Q: What does r2SCAN on HSE06 geometries give for the Sn-C pair (Sn_Si–C_i) in elemental silicon-I (charge -1, spin 1/2, about Cs symmetry, nucleus: Si with 1 C at 1.79 Å and 3 Si at 2.32 to 2.41 Å, 3.1 Å from the atom with the most spin) (remark: probably depends on the cell's size; the isotropic part lacks core polarization)?
A: The ²⁹Si isotropic hf coupling (Axx + Ayy + Azz)/3 is -54.0 MHz and the A_dip(²⁹Si) (A∥ = A_iso + 2A_dip) is -0.62 MHz.

Q: What does HSE06 hybrid DFT give for interstitial Co in 4H-SiC in P63mc (4H polytype, charge 0, spin 1/2, about Cs symmetry, nucleus: Si with 4 C at 1.87 to 1.99 Å and 1 Co at 2.22 Å, 2.22 Å from the atom with the most spin, mean of 2 alike) (remark: this charge is never the stable one; the isotropic part lacks core polarization)?
A: The ²⁹Si isotropic hf coupling (Axx + Ayy + Azz)/3 is 4.63 MHz and the A_dip(²⁹Si) (A∥ = A_iso + 2A_dip) is -4.42 MHz.

Task: estimate the HSE06 hybrid DFT result for Fe in an interstitial position in beta-trisilicon tetranitride in P63/m (charge +2, spin 2, about Ci symmetry, nucleus: Si with 4 N at 1.72 to 1.78 Å, 3.47 Å from the atom with the most spin, mean of 2 alike, the highest in isotropic coupling's size of 3 such) (remark: the isotropic part lacks core polarization).
Answer: ²⁹Si isotropic hf coupling (Axx + Ayy + Azz)/3 0.38 MHz and A_dip(²⁹Si) (A∥ = A_iso + 2A_dip) -0.33 MHz